DFT results

1. hexagonal BiC₂GaSc₄ (#187), neutral Bi vacancy (V(Bi)), periodic cell with 32 atoms: rVV10 density of states within about 0.4 eV of the Fermi energy 0.470 states/eV per atom
2. rhombohedral In₂MnO₆Zn (#146), Si-on-In substitution (Si(In)) (site 1 of 2), site fraction 1/8: AK13 net magnetic moment of the simulation cell (spin only) 13 μ_B, maximum local spin moment 3.317 μ_B
3. rhombohedral Nb₃Ta₄(0001) surface (#166), 19.8-Å-thick slab: v2-sregTM electron work function 4.1 eV
4. Ga3AlP3As (Pmm2), neutral Al vacancy (next to 2 As and 2 P), 32-atom cell, from the pure elements: HSE06 (remark: doubtful: it includes the strain energy of another functional's geometry) energy of formation 5.2 eV